Computed values

Calculations on the (110) In2AsBi surface (I-42d) (4.6 Å film) with PBEsol yield an electron affinity χ of 3.64 eV.

With SCAN+rVV10, we obtain for the (11-20) Cd2Hg3S2Te3 surface (R3m) (8.8 Å film) an electron affinity χ of 4.35 eV.

With HSE12s, we obtain for an isolated sheet of Ca2MnI6 (calcium manganese iodide) an electron affinity χ of 2.56 eV.

Calculations on a (100) slab of CsAc2F7 (cesium actinium fluoride) (Cmmm) (3.9 Å film) with r2SCAN yield an electron affinity χ of 1.90 eV.

With r2SCAN+D4, we obtain for B replacing C in a sheet of LiCN4H2O (1 in 4) an electron affinity χ of 4.29 eV.

Calculations on a (010) slab of InAl3P4 (indium aluminum phosphide) (Cm) (5.9 Å film) with r2SCAN+D4 yield an electron affinity χ of 4.30 eV.

Calculations on the (010) In3SbS6 surface (P2_1/m) (5.8 Å film) with HSE06 yield an electron affinity χ of 4.60 eV.

Calculations on the (010) Ag2CdSiS3Se surface (Cm) (11.7 Å film) with r2SCAN+rVV10 yield an electron affinity χ of 4.39 eV.

Calculations on a (100) slab of Rb2BaSn2Se4 (rubidium barium tin selenide) (C2/m) (8.1 Å film) with HSE12 yield an electron affinity χ of 2.97 eV.

Calculations on an isolated sheet of ThNAt (P4/nmm) (2 layers) with rVV10 yield an electron affinity χ of 3.17 eV.

With r2SCAN, we obtain for the (100) surface of Cs2CaCl2I2 (I4/mmm) (5.4 Å film) an electron affinity χ of 1.11 eV.

With r2SCAN+rVV10, we obtain for an isolated sheet of SnSSe (C2/c) (2 layers) an electron affinity χ of 5.23 eV.

Calculations on a film with its surfaces parallel to the (100) planes of Ba2Cu2O3 (barium copper oxide) (about 13 Å thick (on the ordered crystal's own axes), with Ca for the outermost Ba) with r2SCAN yield an electron affinity χ of 2.28 eV.

With HSE06, we obtain for a (110) film of MgC2 (about 14 Å thick, with Ge for the outermost C) an electron affinity χ of 3.54 eV.

Calculations on the (11-20) surface of CuCoS2 (R-3m) (8.3 Å film) with r2SCAN+rVV10 yield an electron affinity χ of 5.39 eV.

Calculations on the (11-20) GaB3N3P surface (P3m1) (7.2 Å film) with rev-vdW-DF2 yield an electron affinity χ of 4.10 eV.